DFT results

crystal & symmetry & functional & remark & mean Fermi velocity [10⁵ m/s] \\
\hline
beta-zirconium monosilicide & #63 & WC & doubtful & 4.874 \\